- CsCrP2Se7 in C2, at 1 GPa: DFT (PBE) magnetic moment per atom 0.27 μ_B/atom
- In2Ga2AlAs5 in #160: r2SCAN+D3(BJ)-ATM effective mass of electrons 0.04 m0
- Nb3Co2NiSi3 in #156: DFT (PBEsol) density of states N(E) averaged over approximately E_F ± 0.2 eV 0.522 states/eV per atom
- TiNiSi4 in #166, uniaxial [11-20] strain of +1%, laterally clamped: DFT (PBE) density of states N(E) averaged over approximately E_F ± 0.2 eV 0.348 states/eV per atom
- CaSrHf2O6 in #25: PBE0+D3(BJ) calculated band gap E_g 6.08 eV
- Co5Cu in #164: RPBE calculated band gap E_g 0.00 eV
- TaNbMo2 in #10: DFT (PBE) ⟨d⟩ from the Nb site to its 8 NNs 2.796 angstrom
- W3Ta in #10: DFT (PBE) ⟨d⟩ from the Ta site to its 8 NNs 2.784 angstrom
- W2NbCrN4 in P3m1, +2% biaxial strain in the (0001) plane, other dimensions held: DFT (r2SCAN) average nearest-neighbor distance 2.156 angstrom, d_min(Cr–first shell) 2.088 angstrom, distance from chromium to the furthest atom in its first coordination sphere 2.132 angstrom
- AgCrOF3 in P21: PBE+U formation enthalpy -2.08 eV atom⁻¹
- Pt2Ni2Ga3Al3 in Pm, +1.5% biaxial strain in the (001) plane: DFT (PBE) distance from nickel to the furthest atom in its first coordination sphere 2.924 angstrom, relative change in the (001) interplanar spacing -1.233 %
- K2LaLuS4 in #12: MACE-MPA-0 (machine-learned potential) Voigt–Reuss–Hill shear modulus 24.72 GPa, modulus of elasticity (Hill average) 61.23 GPa, isotropic Poisson ratio (VRH) 0.238, longitudinal wave velocity of the polycrystalline aggregate 4.259 km s⁻¹, speed of sound (shear waves, polycrystal) 2.497 km s⁻¹, Debye temperature (elastic) 273.9 K
- VNbSiN in R3m: DFT (PBEsol) density of states N(E) averaged over approximately E_F ± 0.2 eV 0.905 states/eV per atom, average electron speed at the Fermi level 3.089 10⁵ m/s
- SnFe3Ge2 in #187, spin polarisation off: DFT (PBE) (remark: doubtful: it includes the strain energy of another functional's geometry) energy relative to the ferromagnetically initialized state 296.4 meV per Fe atom
- CuBr, sheet: DFT (PBE) formation enthalpy -0.33 eV atom⁻¹
- CrFeO3 in #161: DFT (PBE) a 5.017 angstrom, cell parameter along the c axis 13.62 angstrom, crystal density 5.230 g/cm3, average nearest-neighbor distance 1.949 angstrom, d_min(Fe–first shell) 1.949 angstrom, distance from iron to the furthest atom in its first coordination sphere 2.152 angstrom [expt.: CrFeO3 (R-3c): density = 5 g/cm³]